Compound & System & Theory & Remark & ⁷¹Ga quadrupolar coupling constant C_Q [MHz] \\
\hline
amorphous InGaZnO4 & Ga atom (bonded to 5 O; 3.60 Å from the defect) at an O vacancy (charge 0; the missing O was bonded to 1 In, 1 Ga and 2 Zn; nearest metals Ga at 1.5 Å, Zn at 1.7 Å, In at 2.3 Å, Zn at 2.6 Å and Zn at 3.3 Å) & HSE06 on r²SCAN geometries & such values missed their lab check; a learned potential made the glass & 15.9 \\